First-principles data

Q: What does r2SCAN+rVV10 give for a Sb monomer on Cu(100) (remark: not checked against measurements)?
A: The adsorption energy from the free atom (negative if bound) is -3.824 eV.

Q: What does DFT (PBEsol) give for the Cu adatom on pseudomorphic 2 ML Ag/W(110) (remark: the same calculation in r2SCAN+rVV10 missed its lab check on metal adatoms; the added element's arrangement is assumed)?
A: The adsorption energy from the free atom (negative if bound) is -2.939 eV.

Q: What does r2SCAN+rVV10 give for an isolated Co adatom on Ru(0001) with 25% In in the top layer (remark: this method missed its lab check on metal adatoms; the slab's magnetism may be an artefact; the added element's arrangement is assumed)?
A: The adsorption energy from the free atom (negative if bound) is -3.804 eV.

Q: What does r2SCAN+rVV10 give for a single Ti adatom on Mo(110) (remark: this method missed its lab check on metal adatoms)?
A: The adsorption energy from the free atom (negative if bound) is -4.829 eV.

Task: estimate the RPBE result for a single Mo adatom on 1 ML pseudomorphic Nb/Ta(110) (remark: the same calculation in r2SCAN+rVV10 missed its lab check on metal adatoms; the added element's arrangement is assumed).
Answer: adsorption energy from the free atom (negative if bound) -4.244 eV

Q: What does rev-vdW-DF2 give for a single Ni adatom on θ-TaN(0001), with a full layer of NH in the places of the next N (remark: the same calculation in r2SCAN+rVV10 missed its lab check on metal adatoms; the program warned about an electronic state; an idealized termination)?
A: The adsorption energy from the free atom (negative if bound) is -2.631 eV.